| formula | symmetry | case | functional | average distance from each atom to its closest neighbor [Å] | distance between the outermost atomic planes [Å] | mean interlayer d-spacing [Å] |
|---|---|---|---|---|---|---|
| Ga₃SeS₂ | Cm | freestanding sheet, 2 layers | r2SCAN+D3(BJ) | 2.362 | 12.55 | 7.845 |